Q: What does r2SCAN on HSE06 geometries give for substitutional Ir on the Al site (Ir_Al) in α-Al2O3 (No. 167) (charge -3, spin 1/2, about C1 symmetry, nucleus: Ir with 3 O at 1.98 to 2.25 Å, part of the defect and with the most spin) (remark: transition-metal guests' couplings missed their lab check; this charge is never the stable one; the orbital term is left out, and may be large; the isotropic part lacks core polarization; in a test radical the isotropic part was over 25% off the all-electron value)?
A: The anisotropic ¹⁹³Ir hyperfine constant b (A∥ = a + 2b) is -13.3 MHz.